Simulation summary

Calculations on nickel-doped tetragonal ZrO₂ (space group P42/nmc) with Ni on 6.25% of its cation sites and compensating vacancies on 3.12% of its O sites (stress-free, Zr₃₀Ni₂O₆₂ SQS supercell, one configuration) with r²SCAN+rVV10 yield an effective coordination number of Ni of 4.9, a mean bond length of Ni of 2.043 Å, an effective coordination number of Zr of 6.7, a mean bond length of Zr of 2.150 Å, an effective coordination number of O of 3.4 and a mean bond length of O of 2.145 Å.